Compound & System & Functional & Remark & Result \\
\hline
amorphous Ga-Zn-O with Ga:Zn = 1:2 & O atom (of a hydroxyl; neighbours Ga at 2.04 Å (which has 5 O), Zn at 2.08 Å (4 O); H at 0.979 Å; 0.98 Å from the defect) at interstitial H (charge +1; as a hydroxyl; nearest metals Ga at 2.4 Å, Zn at 2.5 Å, Zn at 2.6 Å, Zn at 2.8 Å and Ga at 2.9 Å) & LAK with a full core hole on r2SCAN geometries & such values missed their lab check; a learned potential made the glass; includes a lasting rearrangement of the glass & shift of the onset of the O K-edge absorption (relative to the same atom without the defect) 1.13 eV; shift of the centroid of the O K-edge absorption (relative to the same atom without the defect) 0.31 eV \\
amorphous Ga-Zn-O with Ga:Zn = 5:1 & O atom (neighbours Ga at 1.89 Å (which has 4 O), Ga at 1.93 Å (4 O), Ga at 1.94 Å (4 O); 2.22 Å from the defect) at an O vacancy (charge +2; the missing O was bonded to 3 Ga; nearest metals Ga at 2.2 Å, Ga at 2.3 Å, Ga at 2.4 Å, Ga at 2.9 Å and Ga at 3.3 Å) & r2SCAN with a full core hole & such values missed their lab check; a learned potential made the glass & shift of the onset of the O K-edge absorption (relative to the same atom without the defect) 0.33 eV; shift of the centroid of the O K-edge absorption (relative to the same atom without the defect) -0.47 eV \\
amorphous In-Zn-O with In:Zn = 2:1 & O atom (of a hydroxyl; neighbours Zn at 2.05 Å (which has 5 O), In at 2.20 Å (6 O); H at 0.969 Å; 0.97 Å from the defect) at interstitial H (charge +1; as a hydroxyl; nearest metals Zn at 2.4 Å, In at 2.6 Å, In at 2.8 Å, In at 2.8 Å and In at 3.4 Å) & r2SCAN with a full core hole & such values missed their lab check; a learned potential made the glass; includes a lasting rearrangement of the glass & shift of the onset of the O K-edge absorption (relative to the same atom without the defect) 1.35 eV; shift of the centroid of the O K-edge absorption (relative to the same atom without the defect) 0.98 eV \\
amorphous Ga-Zn-O with Ga:Zn = 2:1 & O atom (neighbours Ga at 1.90 Å (which has 4 O), Ga at 1.94 Å (4 O), Zn at 2.00 Å (4 O); 1.95 Å from the defect) at an O vacancy (charge +2; the missing O was bonded to 2 Ga and 1 Zn; nearest metals Zn at 1.8 Å, Ga at 2.1 Å, Ga at 2.6 Å, Zn at 3.0 Å and Ga at 3.3 Å) & LAK with a full core hole on r2SCAN geometries & such values missed their lab check; a learned potential made the glass & shift of the onset of the O K-edge absorption (relative to the same atom without the defect) 0.00 eV; shift of the centroid of the O K-edge absorption (relative to the same atom without the defect) 0.24 eV \\
amorphous InGaZnO4 with a low mass density of 5.53 g cm⁻³ & O atom (neighbours Ga at 1.82 Å (which has 4 O), In at 2.04 Å (5 O), In at 2.26 Å (4 O); 3.21 Å from the defect) at an O vacancy (charge 0; the missing O was bonded to 2 In and 1 Ga; nearest metals In at 1.9 Å, In at 2.0 Å, Ga at 2.9 Å, Zn at 3.9 Å and Zn at 4.0 Å) & LAK with a full core hole on r2SCAN geometries & such values missed their lab check; a learned potential made the glass & shift of the onset of the O K-edge absorption (relative to the same atom without the defect) -0.25 eV; shift of the centroid of the O K-edge absorption (relative to the same atom without the defect) -0.04 eV \\
amorphous In-Zn-O with In:Zn = 1:5 & O atom (of those within 4 Å) whose 1s level changes most at an O vacancy (charge 0) & LAK with a full core hole on r2SCAN geometries & such values missed their lab check; a learned potential made the glass; some sites may ionize in a larger cell; some sites include a lasting rearrangement of the glass & shift of the onset of the O K-edge absorption (relative to the same atom without the defect, mean over 24 sites) -0.26 eV; shift of the onset of the O K-edge absorption (relative to the same atom without the defect, lowest of 24 sites) -1.03 eV; shift of the onset of the O K-edge absorption (relative to the same atom without the defect, highest of 24 sites) 0.45 eV; scatter (1σ) of the shift of the onset of the O K-edge absorption (over 24 sites) 0.33 eV; shift of the onset of the O K-edge absorption (relative to the same atom without the defect, mean over the 9 sites where it's bonded to 1 In and 3 Zn) -0.28 eV; shift of the onset of the O K-edge absorption (relative to the same atom without the defect, mean over the 8 sites where it's bonded to 4 Zn) -0.15 eV \\
amorphous Ga2O3 & O atom (neighbours Ga at 1.83 Å (which has 4 O), Ga at 1.94 Å (5 O), Ga at 2.09 Å (5 O); 1.63 Å from the defect) at an O vacancy (charge +2; the missing O was bonded to 3 Ga; nearest metals Ga at 1.9 Å, Ga at 1.9 Å, Ga at 2.0 Å, Ga at 3.1 Å and Ga at 3.2 Å) & r2SCAN with half a core hole & such values missed their lab check; a learned potential made the glass & shift of the onset of the O K-edge absorption (relative to the same atom without the defect) -0.21 eV; shift of the centroid of the O K-edge absorption (relative to the same atom without the defect) -0.28 eV \\
amorphous Ga-Zn-O with Ga:Zn = 1:5 & O atom (of a hydroxyl; neighbours Ga at 1.89 Å (which has 4 O), Zn at 1.96 Å (4 O); H at 0.988 Å; 0.99 Å from the defect) at interstitial H (charge +1; as a hydroxyl; nearest metals Ga at 2.3 Å, Zn at 2.6 Å, Ga at 2.7 Å, Zn at 2.9 Å and Zn at 3.1 Å) & r2SCAN with a full core hole & such values missed their lab check; a learned potential made the glass & shift of the onset of the O K-edge absorption (relative to the same atom without the defect) 1.80 eV; shift of the centroid of the O K-edge absorption (relative to the same atom without the defect) 0.69 eV \\